Calculated properties

SrPdZnGa2 [I-4m2]
functional: DFT-r2SCAN
D(E) averaged from about 0.2 eV below to about 0.2 eV above E_F: 0.446 states/eV per atom
ħω_p (directional average): 5.225 eV
in-plane Drude plasma frequency: 5.212 eV
intraband plasma energy for polarisation parallel to the c axis: 5.253 eV
directionally averaged resistivity–mean free path product: 14.22 10⁻¹⁶ Ω m²
ρλ perpendicular to the c-axis: 13.44 10⁻¹⁶ Ω m²

MgPb2S3 [Immm]
functional: DFT-r2SCAN
remark: doubtful
hole conductivity effective mass (directional harmonic mean): 0.420 m_e

defect chalcopyrite CdGa2S4 [I-4]
functional: DFT-PBEsol
enthalpy of formation: -0.7 eV atom⁻¹

AuAlS2 [C2/c]
functional: DFT-HSE06
calculated band gap: 1.6 eV